Calculated properties

gas-phase formation of ReHF₅ and AlH₂F from ReF₆ and AlH₃ via ligand exchange / ωB97X-D3(BJ) / transition-state entropy at 298 K and 1 bar (relative to the separated reactants, doublet path, step 1 of 2): -147.6 J/(mol K) / zero-point contribution to the transition-state enthalpy (relative to the separated reactants, doublet path, step 1 of 2): 11.9 kJ/mol
SnSSe on GaSe with the S plane at the interface (S-Sn-Se upward), AbbA CaB stacking, sites lettered from the bottom, anions in capitals, strained to a common lattice / r²SCAN+rVV10 (remark: not checked against measurements) / VBM relative to the vacuum level above (at 0.21 of the way from Γ to K): -5.726 eV / projected weight of the highest-energy valence band state on layer 1 from the bottom: 92 % / projected weight of the highest-energy valence band state on layer 2 from the bottom: 8 % / CBM at M vs. vacuum (top surface): -5.121 eV / fraction of the CBM state localized on layer 1 from the bottom: 1 % / fraction of the CBM state localized on layer 2 from the bottom: 99 %
hydroxylated m-ZrO₂(001), bridging OH 7.5 nm⁻², etch step *Zr + *OH + HCl(g) + H2O(g) → *Zr-Cl + H2O(g) + H2O(g) (HCl turning OH into H2O, with H2O as the proton's relay), 1.07 nm² cell / r²SCAN+rVV10 / interatomic distance between the newly bonded Zr and Cl atoms in the product: 2.55 angstrom
amorphous GeSe, reaction Ge-Se + H2 → Ge-H + H-Se of one molecule with one Ge-Se bond, at one 2.38 Å bond picked as typical, with the attacked Ge bonded to 2 Se and 2 Ge, and the leaving Se to 2 Ge at an angle of 105° to the bond, at the transition state / r²SCAN+rVV10 (remark: a learned potential made the glass; other bonds change too) / partial charge of the attacked germanium from Bader analysis: 0.47 e / q_Bader(leaving Se): -0.20 e / Bader effective charge of the attacking H atom from the molecule: -0.38 e / Bader effective charge of the H atom that undergoes transfer: -0.01 e
diamond cubic Si (Fd-3m), Se on Si's site next to Te on Si's site, net spin 1 μB at charge +1 and 0 μB at charge 0 / HISS + one-dimensional multiphonon theory with HSE06 coupling (remark: depends on the cell's size; from an extrapolated curve; other routes probably dominate; such values missed their lab check badly, and real capture can be far faster) / electron capture cross-section σn at 300 K via direct multiphonon emission, defect charge q = +1 before capture: 4.4e-15 cm²
SiH₂I₂* → SiH₂I* + I* on Br-precovered, Si-terminated NbSi₂(101̄2) (6.5 Br/nm²), 1.53 nm² cell / harmonic transition-state theory on RPBE//rev-vdW-DF2 (remark: the surface itself rearranges; the layer rearranges into a higher form than its reference, and a lower one may exist; the barrier may be too low, as DFT didn't follow the whole path) / 300 °C reverse rate constant per site at unit coverages, log10(k/s⁻¹): 0.9 / log10 of the reactive sticking coefficient at 300 °C, neglecting site blocking by the layer: -30.0
GaP (F-43m), recoiling P atom, bonded to 4 Ga, 144-atom cell at 0 K, kicked about 3° off [110], 33° from pointing at a bonded neighbour, on a line that passes 0.2 Å from the P atom 3.9 Å ahead, one trajectory after a recoil of 18.8 eV / r²SCAN molecular dynamics / number of Ga lattice sites left unoccupied: 0.00 / number of P lattice sites left unoccupied: 1 / final count of defect atoms (interstitials + shifted atoms + antisites): 2 / number of atoms relocated to another lattice site of their own species: 0.00 / final displacement of the primary knock-on atom: 4.8 angstrom
α-aluminium oxide (R3̄c, No. 167), zinc–silicon complex (Zn_Al–Si_Al), charge +1, spin 1/2, about C1 symmetry, nucleus: Si with 6 O at 1.73 to 1.88 Å, part of the defect, 3.23 Å from the atom with the most spin / HSE06 (remark: the isotropic part lacks core polarization) / ²⁹Si HFC Axx (principal value of smallest magnitude): 1.06 MHz / middle principal silicon-29 HFC value by magnitude: 1.52 MHz / largest-magnitude principal value of the ²⁹Si hyperfine tensor: 1.66 MHz
Li at the Σ9 (114)[1-10] symmetric tilt grain boundary in bcc Mo, one solute atom per 0.84 nm² / r2SCAN (remark: only its sign was checked against measurements) / Rice-Wang ΔW_sep per solute, no solute migration to a better surface site after cleavage (< 0 embrittling): -1.15 eV / areal change in separation energy caused by the solute, with no solute rearrangement to other sites on the fracture surface: -0.22 J m⁻²
clean Ag(111), reaction N2H4 → NHNH2* + H* (dissociative adsorption), 1.15 nm² cell / r²SCAN+rVV10 (remark: this method missed its lab check on barriers) / activation energy from the adsorbed state: 1.77 eV / transition-state energy relative to the separated reactants: 1.07 eV / activation energy of the reverse reaction: 0.44 eV
InGaZnO4 (P2/m), N on O's site next to a vacancy of In, Ga and Zn ordered in rows, charge +1, spin 1/2, on the In site with 6 O at a mean 2.19 Å and the O site with 1 Ga and 3 In at a mean 2.15 Å, about C1 symmetry, nucleus: In with 6 O at 2.11 to 2.46 Å, 2.85 Å from the atom with the most spin / HSE06 / NQCC of ¹¹⁵In: -269 MHz / η_EFG: 0.88 / spin density integrated over the atom's Voronoi cell: 0.005 electrons / s-orbital spin population in the atom's PAW sphere: 0.002 electrons / local p-channel spin population (PAW-sphere projection): 0.001 electrons / d-projected spin magnetization within the atom's PAW sphere: 0.002 electrons
near-interface V_Al in a pseudomorphic Al₀.₂₅Ga₀.₇₅N/GaN(0001) heterostructure, 1.0 Å into the Al0.25Ga0.75N from interface 2, the N face, (000-1), of GaN against Al0.25Ga0.75N, at a site bonded to 4 N, Fermi level at the VBM of GaN, against fcc Al / HISS (remark: one site in one model; the defect moves or rebonds away from this site; a hybrid's energy for a metal is a doubtful reference; not checked against measurements) / formation energy of the +4 charge state: 6.60 eV / formation energy of the +3 charge state: 6.82 eV / formation energy of the +2 charge state: 8.38 eV
a single Ti adatom on Rh(111) under 3% of biaxial compression / r²SCAN+rVV10 (remark: this method missed its lab check on metal adatoms; the slab's magnetism may be an artefact) / adatom adsorption energy E_ads (gas-phase atom as zero, negative if bound): -6.062 eV
amorphous indium-gallium oxide (2:1 In:Ga), O atom (bonded to 1 In and 2 Ga; 2.34 Å from the defect) at interstitial H (charge +1; as a hydroxyl; nearest metals In at 2.5 Å, In at 2.7 Å, Ga at 2.7 Å, In at 2.7 Å and In at 2.9 Å) / LAK on r²SCAN geometries (remark: such values missed their lab check; a learned potential made the glass) / C_Q (e²qQ/h) of ¹⁷O: 2.73 MHz
boron-doped amorphous silica (4 B per 15 Si, Si₃₀B₈O₇₂ supercell), one N2 molecule, at one cell's lowest site, centred 3.22 Å from the nearest atom of the undisturbed glass, closest contact N to O 3.06 Å, at rest / r²SCAN+rVV10 (remark: the glass is a bond-switching model) / total Bader charge of the molecule: 0.00 e / guest molecule bond length: 1.112 angstrom / maximum atomic displacement of the glass: 0.10 angstrom / strain energy of the glass network: 0.00 eV
gaseous AlBr, name: aluminium monobromide / binary-encounter-Bethe (BEB) theory on G0W0 levels//ωB97X-D3(BJ) (remark: not checked against measurements) / Maxwellian EII rate coefficient at kT_e = 2 eV: 5.1e-16 m³/s / Maxwellian EII rate coefficient at kT_e = 3 eV: 3.5e-15 m³/s / Maxwellian EII rate coefficient at kT_e = 5 eV: 1.9e-14 m³/s / Maxwellian EII rate coefficient at kT_e = 10 eV: 7.8e-14 m³/s
the aqueous equilibrium [CeF3(H2O)5]⁺ ⇌ [CeF3(OH)(H2O)3] + H2O + H⁺ / ωB97M-V/C-PCM//B3LYP-D4 with no outer waters and a literature proton hydration energy (remark: the same calculation in ωB97M-V/SMD missed its lab check) / acid ionization constant (pK_a) at 25 °C: -0.3
gas-phase ion-pair formation e⁻ + CoCp(CO)(NCMe) → CoCp(NCMe)⁻ + CO⁺ + e⁻, NCMe: acetonitrile / B2GP-PLYP-D3(BJ)//ωB97X-D3(BJ) (remark: not checked against measurements; the double hybrid and the other functionals disagree; a ground state's spin is unsure; spin-contaminated) / thermodynamic threshold (T = 0 K): 14.98 eV
reaction Al(iPr-amd)(C2H5)2* → Al(iPr-amd)(C2H5)* + C2H5* on Al/Cu-terminated θ-CuAl2(101), iPr-amd: N,N'-diisopropylacetamidinate / harmonic transition-state theory on RPBE//rev-vdW-DF2 (remark: the reactant is unbound in this method, so this means little) / log10(k1/s⁻¹), forward step, T = 200 °C: 8.0 / log10(k1/s⁻¹), forward step, T = 300 °C: 8.8 / log10(k1/s⁻¹), forward step, T = 400 °C: 9.4
amorphous Ga2O3, Ga atom (bonded to 4 O; 2.88 Å from the defect) at an O vacancy (charge +2; the missing O was bonded to 3 Ga; nearest metals Ga at 1.9 Å, Ga at 2.2 Å, Ga at 2.9 Å, Ga at 3.0 Å and Ga at 3.2 Å) / HSE06 on r²SCAN geometries (remark: such values missed their lab check; a learned potential made the glass; includes a lasting rearrangement of the glass) / nuclear quadrupole coupling constant C_Q of ⁷¹Ga: -7.5 MHz
a free-standing (-111) film of 6 cation layers cut from monoclinic (P21/c) ZrO2, bare, doped with 1 Hf for Zr per 44 Å² cell, dopants in the second cation layer / r²SCAN+rVV10 (remark: not checked against measurements) / solution energy (taking up monoclinic HfO2 and giving off monoclinic ZrO2): 0.002 eV per Hf / Δ(E_vac,near − E_vac,far) on doping (faces near to and far from the dopants): 0.02 eV
cleavage of the Ge–Si bond by aqueous OH⁻ in the Ge(OH)F₂-SiH₃ cluster model of SiGe, 3 further explicit waters, etchant at 1 mol/L, associative path / ωB97M-V/SMD//B3LYP-D4 (remark: this method missed its lab check; the change with temperature is unreliable; ωB97M-V's barriers for Ge and SiGe are far above those from measured etch rates) / Gibbs free energy barrier at 80 °C (largest rise from the reactants or any preceding minimum): 151.4 kJ/mol / log₁₀(k_TST/s⁻¹) per bond (80 °C, [etchant] = 1 M): -9.5
a single Sn adatom at a B step (with a triangular microfacet) of Au(111) / transition-state theory on r²SCAN+rVV10 (remark: this method missed its lab check on barriers) / per-path rate constant for hopping along the foot of the step at 25 °C: 5.1e+06 s⁻¹ / per-path rate constant for hopping along the foot of the step at 100 °C: 6.4e+07 s⁻¹ / per-path rate constant for hopping along the foot of the step at 250 °C: 1.1e+09 s⁻¹ / per-path rate constant for hopping along the foot of the step at 400 °C: 5.7e+09 s⁻¹
amorphous indium-zinc oxide (1:3 In:Zn), O atom (bonded to 3 In and 1 Zn; 3.97 Å from the defect) at an O vacancy holding one H (charge -1; as H on metal; the missing O was bonded to 2 In and 1 Zn; nearest metals Zn at 1.9 Å, In at 2.1 Å, In at 2.2 Å, Zn at 2.6 Å and Zn at 2.9 Å) / LAK on r²SCAN geometries (remark: such values missed their lab check; a learned potential made the glass; it may ionize in a larger cell; metals trap two of the electrons, and in HSE06 such forms are almost never as stable as charge +1) / C_Q (e²qQ/h) of ¹⁷O: -1.49 MHz
gaseous Mg(NEtMe)2, name: bis(ethylmethylamido)magnesium / G0W0@ωB97X-D3(BJ)//ωB97X-D3(BJ) (remark: not checked against measurements) / BE of occupied level 8 (levels counted from the highest, degeneracies grouped): 14.1 eV / BE of occupied level 9 (levels counted from the highest, degeneracies grouped): 14.7 eV / BE of occupied level 10 (levels counted from the highest, degeneracies grouped): 15.5 eV / BE of occupied level 11 (levels counted from the highest, degeneracies grouped): 15.9 eV / BE of occupied level 12 (levels counted from the highest, degeneracies grouped): 19.1 eV / BE of occupied level 13 (levels counted from the highest, degeneracies grouped): 21.1 eV
amorphous gallium-zinc oxide (1:1 Ga:Zn), O atom (bonded to 3 Ga; to 2 Ga without the defect; 2.78 Å from the defect) at an O vacancy holding one H (charge -1; as H on metal; the missing O was bonded to 2 Ga and 1 Zn; nearest metals Zn at 1.7 Å, Ga at 1.7 Å, Ga at 2.1 Å, Zn at 3.4 Å and Ga at 3.5 Å) / HSE06 on r²SCAN geometries (remark: such values missed their lab check; a learned potential made the glass; metals trap two of the electrons) / C_Q (e²qQ/h) of ¹⁷O: 5.86 MHz
H-terminated Ge(110) except at the reaction site, reaction B(CH3)3(g) → B(CH3)2* + CH3* (dissociative adsorption) at two bonded surface atoms (bare Ge and bare Ge), 1.36 nm² cell / r²SCAN+rVV10 / d(B–Ge) at the TS (bond formed): 2.38 angstrom / d(C–Ge) at the TS (bond formed): 2.16 angstrom / d(B–C) at the TS (bond cleaved): 1.98 angstrom / lower bound on the magnitude of the imaginary frequency at the transition state: 293 cm^-1
amorphous In-Ga-Zn oxide (In:Ga:Zn = 1:4:1), Ga atom (with a share of the trapped electrons; neighbours O at 1.87, 1.89 and 2.09 Å; nearest metal Zn at 2.47 Å; 1.49 Å from the defect) at an O vacancy (charge 0; the missing O was bonded to 1 In, 2 Ga and 1 Zn; nearest metals Ga at 1.5 Å, Zn at 1.7 Å, Ga at 2.3 Å, In at 2.3 Å and Ga at 3.5 Å) / HSE06 ΔSCF on r²SCAN geometries (remark: not checked against measurements; a learned potential made the glass) / gallium 2p core-level binding energy minus its mean value in the film without defects: -0.72 eV
Ru(CH₂CHCH₂)₂ + O → Ru(CH₂CHCH₂) + CH₂CHCH₂O reaction with all species adsorbed on Ru(0001) / harmonic transition-state theory on optB88-vdW//rev-vdW-DF2 (remark: the same calculation in rev-vdW-DF2 missed its lab check on barriers; the saddle is only one stage's, and another may be higher; a lower path, on which other bonds change too, may exist; the barrier may be far too high, as the path may not begin at the reactant's lowest pose; DFT didn't follow the whole path) / log10 of the forward rate constant in s⁻¹ at 200 °C, per site at unit coverages: -10.3 / log10 of the forward rate constant in s⁻¹ at 300 °C, per site at unit coverages: -6.0 / log10 of the forward rate constant in s⁻¹ at 400 °C, per site at unit coverages: -3.0 / 300 °C reverse rate constant per site at unit coverages, log10(k/s⁻¹): 0.6
wurtzite AlN (P63mc), Y on Al's site next to a vacancy of N, in its lowest form at each charge / r2SCAN (remark: the spin is unsure; not checked against measurements) / acceptor level (0/-) above Ev: 3.78 eV / dε(0/-1)/dP, referenced to the VBM: 10 meV/GPa / pressure coefficient of the depth of the (0/-1) charge transition level below the conduction band edge: 32 meV/GPa
Ti(OMe)4 adsorbed on bare monoclinic HfO2(-111), coverage 0.76 per nm², intact / ωB97M-V//r²SCAN+rVV10 (remark: not checked against measurements; counts from the monomer, though the vapour can be largely dimers) / adsorption energy, defined as E(adsorbate/surface) − E(surface) − E(free adsorbate): -4.01 eV
bare (101̄0) surface of GaN, band of the skeletal bend at N bonded to two C and two Ga (mixed with the skeletal bend at Ga bonded to four N; the lower in wavenumber of 2 such; one mode per cell) at the reacting site after the step Hf(NMe2)4 → Hf(NMe2)3* + NMe2*, 1.0 nm² cell / r²SCAN+rVV10 (remark: the product may have lower forms) / band position (harmonic approximation): 417 cm^-1 / ν̃_harm with H replaced by ²H: 363 cm^-1